DFT results

| Compound | Space group | Theory | Bulk modulus B0 [GPa] |
|---|---|---|---|
| InSc₁₅Fe₇BaS₃₂ | Cm, no. 8 | r²SCAN | 75 |
| Sr₅Ge₂ | C2/c, no. 15 | r²SCAN | 23 |
| Hg9Se | P-1 | r2SCAN+rVV10 | 36 |
| Cu₄HfLi | F4̄3m, no. 216 | r²SCAN | 127 |
| MgAc₂SiO₆ | Fm3̄m, no. 225 | r²SCAN | 187 |
| Ag₂CuPt₃ | P3̄m1, no. 164 | r²SCAN | 191 |
| ordered Ga₀.₅Al₀.₅Te | Cm, no. 8 | r2SCAN+rVV10 | 23 |
| GaIr₄Sc₅ | Cmmm, no. 65 | r²SCAN | 157 |